Calculated properties

DFT-r2SCAN gives Fe$_2$GaGe$_2$ in C2/m, #12 a density ρ of 7.29 g cm⁻³, an E$_{hull}$ (compound itself excluded from the hull) of 177 meV/atom, an E$_{coh}$ per atom of 3.88 eV per atom and a density of states at the Fermi energy of 0.51 per eV per atom. DFT-r2SCAN gives Ba$_3$Al$_4$ in I4/mmm, #139 a density ρ of 3.59 g cm⁻³, an E$_{hull}$ (compound itself excluded from the hull) of 78 meV/atom, an E$_{coh}$ per atom of 3.14 eV per atom and a density of states at the Fermi energy of 0.33 per eV per atom. DFT-r2SCAN predicts that ZrPd$_2$Zn in Fm$\bar{3}$m, #225 has a density ρ of 9.40 g cm⁻³, an E$_{hull}$ (compound itself excluded from the hull) of 35 meV/atom, an E$_{coh}$ per atom of 4.50 eV per atom and a density of states at the Fermi energy of 0.57 per eV per atom. DFT-r2SCAN predicts that Li4MnOCl4 in P3m1 has a density ρ of 2.51 g cm⁻³, an E$_{hull}$ (compound itself excluded from the hull) of 38 meV/atom and an E$_{coh}$ per atom of 3.76 eV per atom. DFT-r2SCAN predicts that barium titanium oxide in P4$_1$, #76 (no spin) has a density ρ of 5.95 g cm⁻³ and an E$_{coh}$ per atom of 6.46 eV per atom. In the lab, BaTiO3 (phase II) shows a density of 6.02 g/cm³ (calculated density, as from X-ray cell). DFT-r2SCAN gives Au$_3$Ga in Pmmn, #59 a density ρ of 15.82 g cm⁻³, an E$_{hull}$ (compound itself excluded from the hull) of 57 meV/atom, an E$_{coh}$ per atom of 3.33 eV per atom and a density of states at the Fermi energy of 0.29 per eV per atom. DFT-r2SCAN predicts that K$_2$CoO$_2$ in Pnma, #62 has a density ρ of 3.09 g cm⁻³ and an E$_{coh}$ per atom of 3.76 eV per atom. DFT-r2SCAN predicts that BaHf(BO$_3$)$_2$ in R$\bar{3}$, #148 has a density ρ of 5.53 g cm⁻³, an E$_{hull}$ (compound itself excluded from the hull) of -40 meV/atom and an E$_{coh}$ per atom of 6.99 eV per atom. r²SCAN+U gives InCrCl$_3$ in C2/c, #15 a density ρ of 3.63 g cm⁻³. DFT-r2SCAN predicts that Mg$_3$Zr$_2$N$_4$ in R$\bar{3}$m, #166 has a density ρ of 4.08 g cm⁻³, an E$_{hull}$ (compound itself excluded from the hull) of 272 meV/atom, an E$_{coh}$ per atom of 5.12 eV per atom and a density of states at the Fermi energy of 0.23 per eV per atom. DFT-PBE gives Li$_2$BaMg$_2$Ge$_2$ in R$\bar{3}$m, #166 a density ρ of 3.55 g cm⁻³, an E$_{hull}$ (compound itself excluded from the hull) of -9 meV/atom, an E$_{coh}$ per atom of 2.67 eV per atom and a density of states at the Fermi energy of 0.12 per eV per atom. DFT-r2SCAN predicts that CsRbTaSbO$_6$ in C2/m, #12 has a density ρ of 5.99 g cm⁻³ and an E$_{coh}$ per atom of 5.20 eV per atom. DFT-r2SCAN predicts that LaPt$_2$Al in I4$_1$/amd, #141 has a density ρ of 11.20 g cm⁻³, an E$_{hull}$ (compound itself excluded from the hull) of -20 meV/atom, an E$_{coh}$ per atom of 5.95 eV per atom and a density of states at the Fermi energy of 0.45 per eV per atom. DFT-PBE predicts that LiSmAs in P4/nmm, #129 has a density ρ of 6.23 g cm⁻³ and a density of states at the Fermi energy of 0.49 per eV per atom. DFT-r2SCAN predicts that Pt$_3$Hg$_2$Zn in P4/mmm, #123 (no spin) has a density ρ of 17.71 g cm⁻³, an E$_{coh}$ per atom of 3.46 eV per atom and a density of states at the Fermi energy of 0.26 per eV per atom. r²SCAN+U predicts that ferrous molybdate in P2/c, #13 has a density ρ of 5.36 g cm⁻³ and an E$_{hull}$ (compound itself excluded from the hull) of 6 meV/atom. As measured, FeMoO4 (β (MnMoO4 type, monoclinic), C2/m) has a density of 4.368 g/cm³ (X-ray density).